DFT results

Q: What does r²SCAN+rVV10 give for an intact Si-O bond near the SiO₂/Si interface on the (001) face (0.7 Å into the amorphous SiO2 from interface 1, total charge 0, reaction: among the atoms of Si-O + HCl, a step that breaks Cl-H and forms Si-Cl and O-H) (remark: one path at one site in one model; not checked against measurements)?
A: The energy of the initial state relative to the neutral site alone and HCl in the gas is -0.44 eV and the energy of the final state relative to the neutral site alone and HCl in the gas is 1.01 eV.